PBEsol gives a (001)-oriented slab of Ta2Rh2In (slab thickness of about 8 Å, indexed in the ordered cell, Ta atoms nearest the surface replaced with Mo) a work function of 4.32 eV.
r2SCAN gives the (010) surface of ZrTiNbN3 (C2/c) (14.0 Å film) a work function of 2.85 eV.
r2SCAN+D3(BJ)-ATM predicts that the (110) surface of Zn2ZrGe2 (#63) (11.2 Å thick film) has a work function of 4.61 eV.
LDA predicts that a (100)-oriented slab of CaMgGa2Al (thickness t ≈ 11 Å) has a work function of 4.01 eV.
r2SCAN predicts that the (10-10) surface of Zr3Ir2AuAl3 (#189) (18.9 Å thick film) has a work function of 3.96 eV.
r2SCAN predicts that the (100) surface of RbAgInCl6 (C2) (3.5 Å film) has a work function of 6.39 eV.
HISS predicts that the (10-10) surface of Y4PdAg2Ga (R-3m) (5.8 Å film) has a work function of 3.27 eV.
PBEsol gives a (10-11)-oriented slab of BaFe2H6 (slab thickness of about 9 Å, indexed in the ordered cell, H atoms nearest the surface replaced with Cl) (remark: doubtful: the cells may differ in a second way, such as a distortion that only some of them made, so their differences needn't come from the stated change) a work function of 4.70 eV.